Calculated properties

Within DFT (r2SCAN), huebnerite MnWO4 (remark: with HSE06's ε∞) is found to have a highest phonon at Γ with LO-TO splitting of 879 cm⁻¹. Within BLYP, alpha-Na3SbS4 is found to have a highest phonon at Γ with LO-TO splitting of 361 cm⁻¹. Be (P63/mmc) was studied in r²SCAN0 (remark: the same as without the splitting, since it has no polar mode), where its highest phonon at Γ with LO-TO splitting equals 727 cm⁻¹. B1 SrO was studied in HSEsol, where its highest phonon at Γ with LO-TO splitting equals 484 cm⁻¹ and its LO phonon at Γ equals 484 cm⁻¹. In experiments on it, the zone-centre LO phonon is 487 cm⁻¹ (cubic). olivine LiNiPO4 was studied in PBE+D3 (remark: D3 may have made this false), where its highest phonon at Γ with LO-TO splitting equals 1122 cm⁻¹. sylvanite AgAuTe4 was studied in BEEF-vdW (remark: the same as without the splitting, since it is a metal in BEEF-vdW), where its highest phonon at Γ with LO-TO splitting equals 155 cm⁻¹. KNb3O8 (Cmcm) was studied in r²SCAN0, where its highest phonon at Γ with LO-TO splitting equals 1050 cm⁻¹. Bi2Mo2O9 (P21/c) was studied in r²SCAN+rVV10, where its highest phonon at Γ with LO-TO splitting equals 922 cm⁻¹. AlN (F-43m) was studied in r²SCAN+D3, where its highest phonon at Γ with LO-TO splitting equals 920 cm⁻¹ and its LO phonon at Γ equals 920 cm⁻¹. In experiments on it, the zone-centre LO phonon is 897 cm⁻¹ (zincblende). Within RPBE, spinel ZnCr2S4 (Fd-3m) is found to have a highest phonon at Γ with LO-TO splitting of 360 cm⁻¹. rock-salt EuTe (Fm-3m) was studied in rev-vdW-DF2 (remark: the same as without the splitting, since it is a metal in rev-vdW-DF2), where its highest phonon at Γ with LO-TO splitting equals 119 cm⁻¹. When EuTe (phase not stated) is measured, the zone-centre LO phonon is 145 cm⁻¹ (1.8 K, resonant Raman scattering). Within DFT-PBE, ilmenite-type NiTiO3 is found to have a highest phonon at Γ with LO-TO splitting of 682 cm⁻¹. Within r²SCAN+D3, rocksalt RbCl (Fm-3m) is found to have a highest phonon at Γ with LO-TO splitting of 178 cm⁻¹ and a LO phonon at Γ of 178 cm⁻¹. Experiment gives RbCl (Fm-3m) a zone-centre LO phonon of 173 cm⁻¹ (infrared reflectivity oscillator fit). strontiofluorite (SrF2) was studied in B3LYP, where its highest phonon at Γ with LO-TO splitting equals 376 cm⁻¹ and its LO phonon at Γ equals 376 cm⁻¹. In experiments on SrF2 (Fm-3m), the zone-centre LO phonon is 381 cm⁻¹ (fluorite, 298 K). monoclinic ZnWO4 was studied in revPBE, where its highest phonon at Γ with LO-TO splitting equals 853 cm⁻¹. B1 PbTe was studied in DFT (LDA), where its highest phonon at Γ with LO-TO splitting equals 114 cm⁻¹ and its LO phonon at Γ equals 114 cm⁻¹. As measured, PbTe (Fm-3m) has a zone-centre LO phonon of 14 meV (rock salt, 298 K).